{"compound": "Ru (elemental ruthenium)", "space_group": "Fm3̄m, no. 225", "system": "Hf_Ru at the ISF on the (111) plane", "method": "r²SCAN (VASP)", "remark": "not checked against measurements", "segregation energy at the site closest to the fault plane (negative = bound) [eV]": 0.456, "ΔE_seg (most favorable site near the fault, negative = segregation favored) [eV]": -0.086}
{"compound": "SiC (carborundum)", "space_group": "P6₃mc, no. 186", "system": "S_C at a triple Shockley stacking fault (3SSF) of type (5,3) on (0001), 4H, Zhdanov sequence towards the Si face, q = 0", "method": "HSE06 on r²SCAN geometries (VASP)", "remark": "not checked against measurements; the charge may not stay on the guest; a lower structure may be missing", "stacking-fault segregation energy (site closest to the fault plane, bulk h-site reference, negative if favorable) [eV]": -0.349, "E_seg (lowest-energy site near the SF vs. bulk h site, negative = bound) [eV]": -0.789}
{"compound": "GaN (gallium mononitride)", "space_group": "P6₃mc, no. 186", "system": "O_N at the (112̄0) prismatic stacking fault, R = 1/2[11̄01], q = +1", "method": "PBEsol on r²SCAN geometries", "remark": "not checked against measurements", "segregation energy at the site closest to the fault plane (negative = bound) [eV]": -0.311}